Simulation summary

Within ωB97M-V//r2SCAN+rVV10, the etch step (*O)SiF3 + HF(g) + H2O(g) → *OH + H2O(g) + SiF4(g) (HF breaking the last Si-O back bond, with H2O as the proton's relay; once the site has reacted with 2 HF) on amorphous SiO2 with an OH coverage of 4.1 nm⁻² (reactant-state bonds at one Si centre: r(Si–F) = 1.57/1.57/1.57 Å, r(Si–O) = 1.59 Å, cell area = 1.45 nm²) (remark: r2SCAN+rVV10 missed its lab check on barriers; one patch of a glass that a learned potential made; one site of one small amorphous model; the surface is metastable, as it has a lower form) is found to have a reaction barrier with respect to the adsorbed reactant of 0.51 eV, an ETS relative to the separated reactants of -0.84 eV, a reverse barrier height referenced to an intermediate of 0.11 eV and a maximum energy climb along the path through desorption, from any state to a later one of 1.31 eV. Within ωB97M-V//r2SCAN+rVV10, OH on a free-standing MoS2 monolayer (undissociated, 0.72 molecules/nm²) (remark: not checked against measurements) is found to have an E_ads (negative for stable adsorption) of -0.21 eV. An O atom (of a hydroxyl; neighbours Ga at 1.90 Å (which has 4 O), Zn at 2.00 Å (4 O); H at 0.975 Å; 0.97 Å from the defect) at an O vacancy holding two H (charge +2; as one H on metal and a hydroxyl; the missing O was bonded to 2 Ga and 1 Zn; nearest metals Ga at 1.9 Å, Ga at 2.0 Å, Zn at 2.9 Å, Ga at 3.3 Å and Ga at 3.3 Å) in a-InGaZnO (In:Ga:Zn = 1:3:2) was studied in r²SCAN (remark: not checked against measurements; a learned potential made the glass; without the cell's charged background, about 0.2 eV higher per unit of positive charge; with the core hole its sign may differ), where its initial-state contribution to the O 1s binding energy shift from the average over O atoms in the defect-free film equals 1.21 eV and its change in the atom's initial-state O 1s binding energy on introducing the defect equals 2.02 eV. cyclo[CCCH2CHCHCCHCH]* + * → cyclo[CCCHCHCCHCHCH]* + H* over Rh(111) was studied in rev-vdW-DF2 (remark: not checked against measurements), where its ΔE_rxn (species adsorbed separately) equals -0.32 eV. Within RPBE//r2SCAN+rVV10, the etch step SF6(g) → 2 F (each on 2 Cu) + SF4 (on 1 Cu), where the SF4 is held only through its F, with no bond from its S to the surface (SF6 breaking its S-F bond) on (110)-oriented copper with a clean surface (surface unit cell of 1.08 nm²) (remark: not checked against measurements) is found to have a pre-reaction adsorption energy, negative for a bound state of 0.20 eV and a ΔE_rxn (separated reactants → product) of -2.20 eV. An O atom (bonded to 4 In at 2.09 to 2.39 Å) in amorphous In-Zn-O with In:Zn = 5:1 (defect-free, melt-quenched sample 2) was studied in r2SCAN with semicore states (remark: such values missed their lab check; a learned potential made the glass), where its ¹⁷O quadrupolar coupling constant C_Q equals -1.03 MHz. Within HSE06 on r2SCAN geometries, an In atom (neighbours O at 2.11, 2.13, 2.24, 2.43, 2.63 and 2.63 Å; nearest metal Ga at 2.96 Å; 1.92 Å from the defect) with the most spin in its sphere at an O vacancy (charge +1; the missing O was bonded to 3 In and 1 Ga; nearest metals Ga at 1.7 Å, In at 1.9 Å, In at 2.4 Å, In at 3.2 Å and Ga at 3.4 Å) in amorphous In-Ga oxide (In:Ga = 3:1) (remark: a learned potential made the glass; it may ionize in a larger cell; this form is never the stable one in HSE06) is found to have a s-like net spin within the atom's PAW radius of 0.109 electrons, a p contribution to the atom's net spin in its projector augmented-wave (PAW) sphere of 0.059 electrons and a d contribution to the atomic spin moment inside the PAW sphere of 0.006 electrons. Within HSE06 on r2SCAN+rVV10 geometries, GaN with dual cation substitution by Sr (12.5%) and Ti (12.5%) in the layered-hexagonal (h-BN-type) phase, layers held planar (fully relaxed, single Ga36Sr6Ti6N48 SQS) (remark: not checked against measurements) is found to have a valence-band maximum relative to that of the wurtzite phase, aligned at the anions of -0.09 eV and a LUMO level relative to the wurtzite phase's LUMO, aligned at the anions of -0.11 eV. Within transition-state theory with Eckart tunneling on PW6B95-D3(BJ)//ωB97X-D3(BJ), the gas-phase reaction Si(CH3)3(OCH3) + cyclo[OSiH2OSiH2] → Si(CH3)3(OSiH2OSiH2OCH3) (second reactant: a molecular model of a siloxane ring of two Si; surface modeled: silica) (remark: not checked against measurements) is found to have a log₁₀ of the second-order rate constant (cm³ molecule⁻¹ s⁻¹) in the infinite-pressure limit at 100 °C of -19.5, a log₁₀ of the second-order rate constant (cm³ molecule⁻¹ s⁻¹) in the infinite-pressure limit at 200 °C of -18.8, a log₁₀ of the second-order rate constant (cm³ molecule⁻¹ s⁻¹) in the infinite-pressure limit at 300 °C of -18.3 and a log₁₀ of the second-order rate constant (cm³ molecule⁻¹ s⁻¹) in the infinite-pressure limit at 400 °C of -17.9. Zr3Pd4 in R-3, #148 (relaxed using the r2SCAN functional) was studied in r2SCAN + SOC + Boltzmann transport with a constant mean free path (remark: not checked against measurements), where its transverse ordinary magnetoresistance Δρ/ρ0 (three-axis mean, B × mean free path = 100 T·nm) equals 2.8 %, its transverse ordinary magnetoresistance Δρ/ρ0 (three-axis mean, B × mean free path = 1000 T·nm) equals 64 %, its longitudinal orbital MR ratio [ρ(B) − ρ(0)]/ρ(0) at Bℓ = 100 T nm, three-axis mean equals 1.5 % and its longitudinal orbital MR ratio [ρ(B) − ρ(0)]/ρ(0) at Bℓ = 1000 T nm, three-axis mean equals 31 %. Within r2SCAN+rVV10, HfCp(NMe2)3 adsorbed on bare Ge(100), with buckled dimers (p(2×2)) (coverage 0.78 per nm², intact) (remark: partly dissociated, with a bond stretched by over 18%) is found to have a shortest adsorbate–surface Hf–Ge distance of 2.92 angstrom, a shortest adsorbate–surface N–Ge distance of 2.04 angstrom, a largest Δr(Hf–N) upon adsorption of 0.382 angstrom, a largest Δr(Hf–C) upon adsorption of -0.075 angstrom and a largest Δr(C–N) upon adsorption of 0.041 angstrom. an intermediate of the gas-phase ligand exchange RuCp2 + AlCl3 → RuCpCl + AlCpCl2 (singlet, with both the old and the new bonds) was studied in ωB97X-D3(BJ), where its r(Ru–C) of the scissile bond equals 2.32 angstrom, its Ru-C Mayer bond order (bond broken by the reaction) equals 0.85, its r(Al–Cl) of the scissile bond equals 2.19 angstrom, its Al-Cl Mayer bond order (bond broken by the reaction) equals 0.78, its Ru–Cl distance (bond formed in the reaction) equals 2.45 angstrom and its Mayer bond order (MBO) of the Ru–Cl bond created during the reaction equals 0.49. An O atom (neighbours Zn at 1.91 Å (which has 4 O), In at 2.15 Å (5 O), In at 2.35 Å (6 O), In at 2.43 Å (6 O); 2.79 Å from the defect) at an O vacancy (charge +2; the missing O was bonded to 2 In and 2 Zn; nearest metals Zn at 1.9 Å, In at 2.2 Å, In at 2.3 Å, Zn at 2.6 Å and Ga at 3.2 Å) in a-InGaZnO (In:Ga:Zn = 5:1:6) was studied in HSE06 ΔSCF on r2SCAN geometries (remark: not checked against measurements; a learned potential made the glass; without the cell's charged background, about 0.2 eV higher per unit of positive charge), where its O 1s core-level binding energy shift relative to the O average in the defect-free film equals -0.28 eV. the surface reaction cyclo[C(CH2CH3)(SiCl)CHCHCHCH](ads) → EtCp(ads) + SiCl(ads) on NiSi(111) with mixed Ni/Si termination was studied in harmonic transition-state theory on optB88-vdW//rev-vdW-DF2 (remark: the same calculation in rev-vdW-DF2 missed its lab check on barriers), where its log10 of the reverse rate coefficient in s⁻¹ per surface site at 300 °C, for unit coverages of the reacting species equals 0.7. Within harmonic transition-state theory on rev-vdW-DF2, surface decomposition of COH* to CO* + H* on the Si termination of TiSi2(111) in the C54 phase (remark: this method missed its lab check on barriers) is found to have a log10 of the forward rate coefficient in s⁻¹ at 200 °C of 8.4, a log10 of the forward rate coefficient in s⁻¹ at 300 °C of 9.2, a log10 of the forward rate coefficient in s⁻¹ at 400 °C of 9.7 and a log10 of the reverse rate coefficient in s⁻¹ per surface site at 300 °C, for unit coverages of the reacting species of -1.5. Within optB88-vdW//r2SCAN+rVV10, the reaction [C2H6N]* + HfCp(OMe)3 → OMe* + [C2H6N]Hf(C5H5)(OMe)2 (HfCp(OMe)3 = (cyclopentadienyl)trimethoxohafnium) at a full inhibitor layer of bis(dimethylamino)dimethylsilane (bound by SiMe2(NMe2)2 → SiC4H12N* + C2H6N*; 1.3 per nm²) on clean (110) facet of W (1.48 nm² surface unit cell) (remark: not checked against measurements) is found to have an energy of the separated products relative to the separated reactants of 0.25 eV. Within ωB97M-V with measured sublimation enthalpies and rev-vdW-DF2's formation energy of the solid, the reaction Co(CO)3(NO)(g) + 2/3 Si3H8(g) → CoSi2(s) + 3 CO(g) + 1/6 H2(g) + NH3(g) + H2O(g) (remark: this method missed its lab check) is found to have a ΔH_298K for the reaction of -5.45 eV. Within rev-vdW-DF2, the surface dissociation step PH2* + * → PH* + H* on Al/Ir-terminated IrAl(110) (remark: not checked against measurements) is found to have a ΔE_rxn (species adsorbed separately) of -0.11 eV. hcp Pb was studied in PBEsol + Boltzmann transport (remark: the phonons aren't converged; the lattice has imaginary phonons at 295 K in one or more functionals; the mean free path is too short for Boltzmann transport to be reliable), where its electron mean free path in the a direction at 295 K, as the ρλ product over the electron-phonon resistivity equals 5.66 nm, its phonon-limited electron mean free path at 295 K along the c axis, calculated as ρλ divided by the phonon-limited resistivity equals 5.79 nm, its current-weighted average electronic mean free path in the a direction at 295 K equals 6.22 nm and its λe along c (current-weighted, T = 295 K) equals 6.76 nm. A Zn atom (bonded to 4 O at 1.95 to 2.02 Å) in amorphous In-Zn oxide (In:Zn = 1:1) (defect-free, quenched sample 2) was studied in LAK on r2SCAN geometries (remark: such values missed their lab check; a learned potential made the glass; the sign means little, as η is near 1), where its ⁶⁷Zn C_Q equals -14.6 MHz. interfacial F in the Rh(111)/Si3N4(0001) coincidence interface (beta polymorph of Si3N4) (one solute atom per 1.56 nm², with Si3N4 strained 2% and 2% to fit a 25:3 surface-cell match at 30° rotation) was studied in RPBE (remark: not checked against measurements; an idealized interface, with no sites tried inside the Si3N4), where its solute binding energy at the most stable site relative to a substitutional site in bulk Rh, negative if bound equals -3.10 eV. Hg2AsF6 in C2/m (r2SCAN structure, axes a < c < b) was studied in PBEsol + Boltzmann transport with a constant mean free path (remark: the same calculation in r2SCAN missed its lab check; without dispersion, so weakly bound layers or chains may lie too far apart; so anisotropic that a polycrystal's value can lie far from the mean; numerically unsure, as it hardly conducts in one direction), where its direction-averaged ordinary low-field Hall coefficient RH at 295 K (negative for electrons) equals 27.7 ×10⁻¹⁰ m³/C. The complex of two manganese atoms replacing two aluminum atoms in Al in Fm-3m, #225 (108-site supercell, 3.96 Å apart, on lattice sites 3.99 Å apart, sharing 4 host neighbours, parallel moments) was studied in r²SCAN (remark: not checked against measurements), where its energy of another magnetic state above this one (with antiparallel moments) equals 0.022 eV. the aqueous cleavage of the Si-H bond of Si(OSiH3)(SiH3)(OH)-H (a cluster model of silicon with oxygen) by F⁻ (3 additional explicit H₂O, etchant at 1 mol L⁻¹, associative reaction path) was studied in DLPNO-CCSD(T)/CBS//B3LYP-D4 plus ωB97M-V/SMD solvation (remark: this method missed its lab check), where its G(reactant complex) − G(separated reactants) at 25 °C equals 28.7 kJ mol⁻¹, its free energy of the Si–F bond-forming transition state TS1 relative to the isolated reactants at 25 °C equals 43.1 kJ mol⁻¹, its Gibbs free energy of the intermediate (adduct) relative to the separated reactants at 25 °C equals 26.5 kJ mol⁻¹, its ΔG(separated reactants → TS2) at 25 °C (2 H transfers with Si–H bond breaking) equals 77.5 kJ mol⁻¹ and its G(product complex) − G(separated reactants) at 25 °C equals -73.3 kJ mol⁻¹.